## amorphous 2:1:3 indium-gallium-zinc oxide, Zn atom (bonded to 4 O; 2.39 Å from the defect) at interstitial H (charge +1; as a hydroxyl; nearest metals Zn at 2.4 Å, Zn at 2.4 Å, In at 2.5 Å, In at 2.6 Å and In at 2.7 Å)
r²SCAN results
remark: such values missed their lab check; a learned potential made the glass
⁶⁷Zn quadrupolar coupling constant C_Q: 17.5 MHz
η_Q: 0.47

## polar orthorhombic HfO2 (Pca21, #29), complex of a native O interstitial and a native O interstitial (O_i–O_i), charge +1, spin 1/2, about C1 symmetry, nucleus: O with 3 Hf at 2.04 to 2.18 Å, 2.44 Å from the atom with the most spin
DD-PBE0 on HSE06 geometries results
remark: this charge is never the stable one; the electron may be partly the host's own
isotropic ¹⁷O hyperfine constant A_iso: -5.87 MHz
A_dip(¹⁷O) (A∥ = A_iso + 2A_dip): -9.46 MHz
electric quadrupole interaction constant eQV_zz/h of O-17: 1.33 MHz
atomic spin population (Voronoi partitioning): 0.054 electrons

## gas-phase ligand-exchange reaction WO2Cl2 + Al(C2H5)3 → WO2(C2H5)Cl + Al(C2H5)2Cl
ωB97M-V//ωB97X-D3(BJ) results
remark: not checked against measurements
ΔH_rxn at 298 K: -68.6 kJ/mol
reaction Gibbs free energy (T = 100 °C, p = 1 bar): -73.2 kJ/mol
reaction Gibbs free energy (T = 200 °C, p = 1 bar): -74.7 kJ/mol
reaction Gibbs free energy (T = 300 °C, p = 1 bar): -76.1 kJ/mol
reaction Gibbs free energy (T = 400 °C, p = 1 bar): -77.6 kJ/mol

## β-Si3N4, Hf-for-Si substitution (Hf_Si), charge state -2, free-carrier scattering neglected, defect concentration 1 × 10²⁰ cm⁻³, T = 300 K, RTA
PBEsol (partly with r2SCAN force constants) + T-matrix and Boltzmann transport results
remark: the same calculation in r2SCAN missed its lab check on dopants that give free carriers; the defect's scattering is probably a little low; this method makes the pure crystal's conductivity far too high
ν at 50% cumulative κ_L: 4.0 THz
phonon mean free path at 50% cumulative thermal conductivity: 33 nm

## amorphous In-Ga-Zn oxide (In:Ga:Zn = 1:3:6), Zn atom (bonded to 4 O; 3.65 Å from the defect) at interstitial H (charge -1; as H on metal; nearest metals Zn at 1.7 Å, Zn at 1.8 Å, Zn at 1.9 Å, Zn at 2.4 Å and Ga at 3.1 Å)
HSE06 on r2SCAN geometries results
remark: such values missed their lab check; a learned potential made the glass; usually not the lowest form at this charge; includes a lasting rearrangement of the glass
⁶⁷Zn quadrupolar coupling constant C_Q: 34.8 MHz

## post-reaction complex of the ligand exchange MoF5 + AlH(CH3)2 → MoHF4 + Al(CH3)2F in the gas phase, doublet state
PBE0-D3(BJ)//ωB97X-D3(BJ) (ωB97X-V for some structures) results
remark: not checked against measurements
H_rel (298 K, separated reactants as zero): -219.0 kJ/mol

## the reaction Co(CH2CHCH2)(CO)3(g) + 3 H2O2(g) → Co(s) + 3 CO2(g) + 3 CO(g) + 11/2 H2(g)
ωB97M(2) with measured sublimation enthalpies results
remark: the same calculation in ωB97M-V missed its lab check
Δ_rH(298 K): -4.93 eV

## bixbyite In2O3 (Ia-3, #206), complex of a Ga-for-In substitution and a Mg-for-In substitution (Ga_In–Mg_In), charge 0, spin 1/2, on the In site with 6 O at a mean 2.18 Å and the In site with 6 O at a mean 2.19 Å, about C1 symmetry, nucleus: In with 5 O at 2.11 to 2.20 Å, 2.57 Å from the atom with the most spin
r2SCAN on HSE06 geometries results
remark: a lower, rearranged state exists; the isotropic part lacks core polarization
Fermi contact hyperfine parameter a of ¹¹⁵In: -189 MHz
anisotropic ¹¹⁵In hyperfine interaction constant b (A∥ = a + 2b): 1.12 MHz

## amorphous Ga-Zn oxide (Ga:Zn = 2:1), Zn atom (bonded to 3 O; 3.15 Å from the defect) at an O vacancy (charge 0; the missing O was bonded to 2 Ga and 1 Zn; nearest metals Ga at 1.5 Å, Ga at 1.7 Å, Zn at 2.6 Å, Zn at 3.2 Å and Ga at 3.6 Å)
r²SCAN results
remark: not checked against measurements; a learned potential made the glass; with the core hole its sign may differ
Zn 1s XPS binding energy shift (initial-state approximation) referenced to the mean of all Zn sites in the defect-free film: 0.84 eV
defect-induced initial-state shift in the Zn 1s binding energy of the same atom: 0.06 eV

## reaction Rh(EtCp)(chd)* → Rh(cyclo[C(CHCH3)CHCHCHCH])(chd)* + H* on Rh(111), chd: 1,3-cyclohexadiene
harmonic transition-state theory on RPBE//rev-vdW-DF2 results
remark: an adsorbate's ring lies on the surface, and has nearly left its metal
log10 of the reverse rate coefficient in s⁻¹ per surface site at 300 °C, for unit coverages of the reacting species: 2.1

## bare W(110) surface, ordered monolayer of the alcohol C10H5F17O (R-OH → RO* + ½ H2, R = 1H,1H,2H,2H-perfluorodecyl), molecules packed at 3.54 per nm², 1 to a cell
r2SCAN+rVV10 on rev-vdW-DF2 geometries results
remark: not checked against measurements
average reaction energy per adsorbate (uncoated surface and gas as reference, negative = favourable): -2.48 eV
WF of the uncoated surface: 5.02 eV

## single Ag atom adsorbed on Cu(110) at a biaxial strain of −1.5%
RPBE results
remark: the same calculation in r2SCAN+rVV10 missed its lab check on metal adatoms
energy change on adsorbing an isolated atom on the surface (negative if bound): -2.051 eV

## α-cristobalite SiO2(101) with single silanols (one OH per surface Si) at 4.9 per nm², reaction O-Ni(C5H5)* + H2S → O-Ni(SH)* + CpH (co-reactant's ligand exchange; following O-H* + NiCp2 → O-Ni(C5H5)* + CpH; the grafted Ni is bonded to one O of the surface), in-plane supercell area 1.63 nm²
r2SCAN+rVV10 results
transition-state interatomic distance of the H–C bond made in the reaction: 1.66 Å
transition-state interatomic distance of the Ni–S bond made in the reaction: 2.18 Å
transition-state interatomic distance of the S–H bond broken in the reaction: 2.70 Å
length of the shortest of 5 scissile Ni–C bonds in the TS geometry: 2.03 Å
TS bond length r(Ni–C), longest of 5 bonds broken in the reaction: 2.20 Å
ν_i(TS), lower bound: 678 cm^-1

## intermediate of the gas-phase ligand exchange Mo(N(CH3)2)4 + AlH3 → MoH(N(CH3)2)3 + AlH2(N(CH3)2), S = 0, new bonds formed and old bonds not yet broken
PW6B95-D3(BJ)//ωB97X-D3(BJ) (ωB97X-V for some structures) results
remark: not checked against measurements
H_rel (298 K, separated reactants as zero): -172.3 kJ/mol

## single oxygen vacancy flanked by 2 N that substitute for 2 O, near the interface of amorphous Al2O3 on amorphous InGaZnO4, at a depth of 0.4 Å in amorphous Al2O3 from interface 2
r²SCAN results
remark: one site in one model; shallow levels aren't counted; involves a charge at which two N have bonded as N2 or its anion; the defect moves or rebonds away from this site; includes a wider rearrangement of the stack
equilibrium charge state for E_F = E_VBM of a-InGaZnO4: 6 e

## N dangling bond (backed by two Si) with added F near the interface of Si3N4 on the polar faces of GaN, depth 2.7 Å in a-Si3N4 from interface 1 with the Ga face (0001) of GaN
HSE results
remark: one site in one model; the site was built around H, so may be tight; a lower structure may be missing; the passivant doesn't stay bonded at the defect; the defect moves or rebonds away from this site; not checked against measurements
fluorine binding energy (positive when bound, relative to the free atom) for a charge-conserving reaction at q = -1: 2.10 eV
energy released on binding a free F atom with the Fermi level in the middle of the GaN band gap: 2.10 eV
F binding energy E_b (free-atom reference, positive if bound, E_F at the GaN CBM): 3.40 eV

## rhombohedral LaAlO3 (R-3c), Pd on La's site, with the pure elements as reservoirs
rev-vdW-DF2 with HSE06 band edges results
remark: not checked against measurements
defect formation enthalpy with the Fermi energy at midgap: 9.62 eV
lowest-formation-energy charge state at midgap: -2 e

## amorphous InGaZnO4 with a low mass density of 4.75 g cm⁻³, In atom (with a share of the trapped electrons; neighbours O at 2.12, 2.17 and 2.22 Å; H at 2.22 Å; nearest metal In at 2.92 Å; 1.65 Å from the defect) at an O vacancy holding one H (charge -1; as H on metal; the missing O was bonded to 3 In; nearest metals In at 1.7 Å, In at 1.7 Å, In at 2.2 Å, Zn at 3.1 Å and Zn at 3.3 Å)
LAK on r2SCAN geometries results
remark: such values missed their lab check, which had only other elements; a learned potential made the glass; it may ionize in a larger cell; metals trap two of the electrons, and in HSE06 such forms are almost never as stable as charge +1; the sign means little, as η is near 1
¹¹⁵In quadrupole coupling C_Q (eQV_zz/h): -317 MHz
η_Q: 0.90

## cubic ScAl (Pm-3m, #221), La diffusion by exchange with a vacancy, La substituting for Al together with an Al vacancy as the initial state, whose lowest-energy solute-vacancy complex places La on an Sc site
r²SCAN results
remark: not checked against measurements; the whole cell distorts, so it may depend on the cell's size; an upper bound; activation energies built on it missed their lab check
migration barrier in all three dimensions: 3.19 eV
maximum saddle-point energy of the dopant-moving jumps, with the lowest dopant–vacancy pair as zero: 2.03 eV

## amorphous oxide of Ga and Zn in the atomic ratio 1:2, O atom (bonded to 1 Ga and 3 Zn; 2.65 Å from the defect) at an O vacancy holding one H (charge +1; as H on metal; the missing O was bonded to 1 Ga and 3 Zn; nearest metals Ga at 1.9 Å, Zn at 2.0 Å, Zn at 2.5 Å, Zn at 2.6 Å and Zn at 3.5 Å)
HSE06 on r2SCAN geometries results
remark: such values missed their lab check; a learned potential made the glass
¹⁷O quadrupolar coupling constant C_Q: 1.83 MHz

## cubic Ge (Fd-3m, #227), Ni on an interstitial site at the Shockley partial with a 90° angle between Burgers vector and dislocation line, Burgers vector 1/6⟨112⟩, line along ⟨110⟩, glide plane (111), core structure: glide set, with the double-period reconstruction, one defect per 16.1 Å of line
HSE06 on r2SCAN geometries results
remark: the same calculation in r2SCAN missed its lab check in Si; an electronic state is unsure
dislocation binding energy for a Fermi level 0.04 eV above the valence band maximum, positive if attractive: 0.60 eV
dislocation binding energy for a Fermi level 0.61 eV above the valence band maximum, positive if attractive: 0.60 eV

## Ni(iPr-amd)2 adsorbed on Ni/Si-terminated NiSi(111) precovered with 7.8 Ni per nm², 1.54 nm² cell, iPr-amd: N,N'-diisopropylacetamidinate
rev-vdW-DF2 results
remark: this method missed its lab check on clean surfaces; the surface itself rearranges; close to its periodic image, so may depend on the cell's size
adsorbate binding energy (negative = attractive): -4.28 eV

## F impurity in a Σ7 [-111](321) symmetric tilt boundary of FCC Ir, Ir-site substitution, solute areal density 3.62 nm⁻²
r²SCAN results
remark: the solute changed the boundary's structure
minimum F-Ir internuclear distance: 2.06 Å
Bader charge of the F solute: -0.66 e
additional expansion perpendicular to the boundary plane vs. the clean boundary: -0.05 Å

## InAl3P4 (P-43m), Au on Al's site, an ordered alloy
DD-RSH-CAM results
zero-phonon transition energy for hole capture by the q = -2 defect: 1.49 eV
reorganization energy for hole capture by the q = -2 defect: 0.19 eV
average phonon energy for hole capture in charge state -2: 33 meV
lower bound on the Huang–Rhys factor S for hole capture in charge state -2: 5.7
classical barrier ΔE_b for non-radiative hole capture in the -2 charge state: 2.28 eV
luminescence band maximum for radiative capture of a hole by the defect with charge -2: 1.30 eV